* monoclinic Hf3Si3N8 (C2, #5): HSE06 hybrid DFT mean Hf-site bond distance (CN = 4) 2.072 angstrom
* HfGe2Si3N8 (Cc): r2SCAN meta-GGA mean Hf-site bond distance (CN = 4) 2.018 angstrom
* monoclinic BaSrHfS4 (P2_1/m, #11): HSE06 hybrid DFT mean Hf-site bond distance (CN = 4) 2.362 angstrom
* monoclinic In4Hf3PbTe4 (Pm, #6): r2SCAN+D3(BJ) mean Hf-site bond distance (CN = 4) 3.013 angstrom
* LaAlHfO5 (C2/c): r2SCAN meta-GGA mean Hf-site bond distance (CN = 4) 1.998 angstrom